Simulation summary

We ran PBEsol on the (110) surface of Zr2CN [P4/mmm] (11.5 Å film) and found that its surface energy is 1.7 J/m2.

When the (001) face of RuMnP₂ [#11] (thickness t = 18.0 Å) is calculated with PBE (remark: doubtful: it includes the strain energy of another functional's geometry), the surface energy is 2.0 J/m2.